DFT results

orthorhombic PbNbSrBaO₆ (Pmmm, No. 47)
functional: optB88-vdW
D(E) averaged from about 0.2 eV below to about 0.2 eV above EF: 0.061 states/eV per atom

tetragonal Pb₂TiBeSr (P4/nmm, No. 129), +0.75% (001) biaxial strain
functional: MS2
remark: doubtful
D(E) averaged from about 0.2 eV below to about 0.2 eV above EF: 0.438 states/eV per atom
largest atomic spin magnetic moment: 1.333 Bohr magnetons

trigonal ordered W₀.₅Mo₀.₅N (P3m1, No. 156), -1.5% (0001) biaxial strain
functional: r2SCAN
D(E) averaged from about 0.2 eV below to about 0.2 eV above EF: 0.602 states/eV per atom

Sr2Pd2In (C2/c), +0.8% uniaxial strain along [001]
functional: r2SCAN
D(E) averaged from about 0.2 eV below to about 0.2 eV above EF: 0.377 states/eV per atom

rhombohedral CoFe₄ (R3̄m, No. 166), -1.2% (0001) biaxial strain
functional: rSCAN
remark: doubtful
D(E) averaged from about 0.2 eV below to about 0.2 eV above EF: 1.548 states/eV per atom

cubic PdCd₃N (Pm3̄m, No. 221)
functional: r2SCAN
D(E) averaged from about 0.2 eV below to about 0.2 eV above EF: 0.397 states/eV per atom

orthorhombic ordered TiSi₀.₅Ge₀.₅ (Pmmm, No. 47), +3% [010]/[001] shear strain
functional: LDA
D(E) averaged from about 0.2 eV below to about 0.2 eV above EF: 0.543 states/eV per atom
E_strained − E_unstrained: -1.328 meV atom⁻¹
stress in shear: -0.743 GPa

hexagonal InBe₃PSb₂ (P6̄m2, No. 187), lattice parameters set to Be₃InPAs₂ values
functional: PBEsol
D(E) averaged from about 0.2 eV below to about 0.2 eV above EF: 0.232 states/eV per atom

Re₃S₅Se, 2D sheet, lattice parameters set to W₃S₅Se values
functional: PW91
D(E) averaged from about 0.2 eV below to about 0.2 eV above EF: 0.255 states/eV per atom

trigonal GeSi₃C₃Sn (P3m1, No. 156)
functional: PBE+D3(BJ)
D(E) averaged from about 0.2 eV below to about 0.2 eV above EF: 0.153 states/eV per atom

TaNb3C4 (Cmmm)
functional: PBE
D(E) averaged from about 0.2 eV below to about 0.2 eV above EF: 0.349 states/eV per atom

cubic AlMn₃C (Pm3̄m, No. 221)
functional: rSCAN
D(E) averaged from about 0.2 eV below to about 0.2 eV above EF: 0.796 states/eV per atom
spin polarization near EF: 6.99 %
largest atomic spin magnetic moment: 2.688 Bohr magnetons
measured: ordered moment = 1.25 μB (perovskite type, for Mn)

rhombohedral V₂Te₃ (R3̄, No. 148), lattice parameters set to Cr₂Te₃ values
functional: LDA
D(E) averaged from about 0.2 eV below to about 0.2 eV above EF: 1.038 states/eV per atom
spin polarization near EF: 69.24 %
largest atomic spin magnetic moment: 1.919 Bohr magnetons

rhombohedral ErLaPAs (R3m, No. 160), +1% axial strain in the [0001] direction
functional: PBE
remark: doubtful
D(E) averaged from about 0.2 eV below to about 0.2 eV above EF: 0.878 states/eV per atom
spin polarization near EF: -65.89 %

NbMoS2Se2 (P-6m2), +3% biaxial strain in the (0001) plane, other dimensions held
functional: MS2
D(E) averaged from about 0.2 eV below to about 0.2 eV above EF: 0.531 states/eV per atom

LiFeNb2O6 (Pmm2), at 8 GPa
functional: PBEsol
D(E) averaged from about 0.2 eV below to about 0.2 eV above EF: 0.387 states/eV per atom
spin polarization near EF: -87.74 %
largest atomic spin magnetic moment: 3.181 Bohr magnetons

Ta₂GeO₂, 2D sheet
functional: WC
D(E) averaged from about 0.2 eV below to about 0.2 eV above EF: 0.582 states/eV per atom

tetragonal ZrFe₂Si₂ (I4/mmm, No. 139)
functional: PBE
D(E) averaged from about 0.2 eV below to about 0.2 eV above EF: 0.832 states/eV per atom

hexagonal CuBa₂Te₃ (P6̄, No. 174)
functional: PBEsol
D(E) averaged from about 0.2 eV below to about 0.2 eV above EF: 0.937 states/eV per atom

hexagonal BiMg₂Te₂ (P6₃/mmc, No. 194)
functional: optB88-vdW
D(E) averaged from about 0.2 eV below to about 0.2 eV above EF: 0.826 states/eV per atom

orthorhombic AuLiCl₂ (Amm2, No. 38)
functional: revPBE
D(E) averaged from about 0.2 eV below to about 0.2 eV above EF: 0.081 states/eV per atom

TiVC2 (R-3m), +1% biaxial strain in the (11-20) plane
functional: r2SCAN
D(E) averaged from about 0.2 eV below to about 0.2 eV above EF: 0.421 states/eV per atom
average electron speed at the Fermi level: 4.148 10⁵ m/s
E_strained − E_unstrained: 3.676 meV atom⁻¹
avg. in-plane stress (+ = tension): 6.283 GPa

trigonal Al₂Co (P3̄m1, No. 164)
functional: PBE
D(E) averaged from about 0.2 eV below to about 0.2 eV above EF: 0.581 states/eV per atom
average electron speed at the Fermi level: 4.798 10⁵ m/s
spin polarization near EF: -11.43 %
largest atomic spin magnetic moment: 0.647 Bohr magnetons

cubic scandium monotelluride (Fm3̄m, No. 225), lattice parameters set to ScSe values
functional: r²SCAN+SOC
D(E) averaged from about 0.2 eV below to about 0.2 eV above EF: 0.519 states/eV per atom
average electron speed at the Fermi level: 7.305 10⁵ m/s

Si4GeC3 (P-43m), +3% biaxial strain in the (001) plane
functional: PBE
remark: doubtful
D(E) averaged from about 0.2 eV below to about 0.2 eV above EF: 0.113 states/eV per atom

orthorhombic TaZrGe₂ (Pmm2, No. 25), -2.4% axial strain along [010] at fixed cross-section
functional: PBEsol
D(E) averaged from about 0.2 eV below to about 0.2 eV above EF: 0.534 states/eV per atom
E_strained − E_unstrained: 9.956 meV atom⁻¹
stress along the uniaxial loading direction (positive for tension): -7.468 GPa

trigonal NbTaCN (P3m1, No. 156), +1% axial strain along [11̄00] at fixed cross-section
functional: PBEsol
D(E) averaged from about 0.2 eV below to about 0.2 eV above EF: 0.512 states/eV per atom
average electron speed at the Fermi level: 3.708 10⁵ m/s

orthorhombic ordered Hf₀.₅Ti₀.₅Si₂ (Amm2, No. 38), +3.6% [010]/[100] shear strain
functional: PBE
D(E) averaged from about 0.2 eV below to about 0.2 eV above EF: 0.248 states/eV per atom
E_strained − E_unstrained: 8.052 meV atom⁻¹
stress in shear: 4.639 GPa

monoclinic CrTaV₂C₄ (C2/m, No. 12)
functional: PBE
D(E) averaged from about 0.2 eV below to about 0.2 eV above EF: 0.461 states/eV per atom
spin polarization near EF: -3.91 %
largest atomic spin magnetic moment: 1.384 Bohr magnetons

tetragonal Hf₂Ti₃C₂N₃ (I4/mmm, No. 139), +0.8% (001) biaxial strain
functional: LDA
D(E) averaged from about 0.2 eV below to about 0.2 eV above EF: 0.351 states/eV per atom
E_strained − E_unstrained: 2.670 meV atom⁻¹
avg. in-plane stress (+ = tension): 5.003 GPa

hexagonal NbWS₄ (P6̄m2, No. 187), lattice parameters set to WReS₄ values
functional: LDA
D(E) averaged from about 0.2 eV below to about 0.2 eV above EF: 0.415 states/eV per atom

rhombohedral Ga₄BAs₂Sb₃ (R3m, No. 160)
functional: PBE
remark: doubtful
D(E) averaged from about 0.2 eV below to about 0.2 eV above EF: 0.034 states/eV per atom